r²SCAN predicts that fluorine substituting for oxygen in amorphous InGaZnO₄ generated with a cooling rate of 270 K/ps (charge -1, as a fluoride ion, with two electrons trapped near it, with F bonded to Ga at 1.94 Å, In at 2.14 Å) (remark: a learned potential made the glass; in a larger cell the conduction band may take its electrons) has a highest harmonic wavenumber of the defect's atoms, with the host held of 418 cm-1 and a Bader charge of that F of -0.79 e.